Computed values

compound & functional & remark & ΔrH(298 K) [eV] \\
\hline
reaction MoH2Cp2(g) + 10 H2O2(g) → Mo(s) + 10 CO2(g) + 16 H2(g) & ωB97M-V with measured sublimation enthalpies & this method missed its lab check & -29.01 \\